First-principles data

CHfN3Zr3 [Pmm2, #25] was studied in r2SCAN, where its ΔHf equals -1.76 eV per atom. Within LDA, cadmium indium sulfide (CdIn2S4) [P-42m, #111] is found to have a ΔHf of -0.67 eV per atom. YRh2Sn [I4/mmm] was studied in r2SCAN, where its ΔHf equals -0.83 eV per atom. Within r2SCAN, AlAs3GaSb [C2221, #20] is found to have a ΔHf of -0.13 eV per atom. AlCTi2 [R3m, #160] was studied in HSE06 (remark: doubtful: it includes the strain energy of another functional's geometry), where its ΔHf equals -0.82 eV per atom. AsHf2Mg2P3 [Pm, #6] was studied in PBEsol, where its ΔHf equals -0.88 eV per atom. Within WC, C4Hf3Ta [P4/mmm, #123] is found to have a ΔHf of -0.94 eV per atom. Within PBEsol, TiHf3B4 [Pmm2] is found to have a ΔHf of -0.78 eV per atom.